Computed values

* BaPtPdIn2 in P4/nmm, no. 129: HSE DOS within ~0.4 eV of EF 0.459 states/eV per atom
* Ti5In6 in C2/m: rev-vdW-DF2 DOS within ~0.4 eV of EF 0.839 states/eV per atom